substitutional rhenium on an niobium site in a-NbN, site-averaged / PBEsol on r²SCAN geometries (remark: not checked against measurements; a learned potential made the glass; sites were chosen for an easy hop of the host's atom) / binding energy to a neighboring Nb vacancy (positive = attractive): -0.06 eV / hopping barrier to a neighbouring vacant Nb site: 1.51 eV / activation energy offset from niobium self-diffusion by vacancy hopping (migration energy difference minus vacancy binding energy): 0.03 eV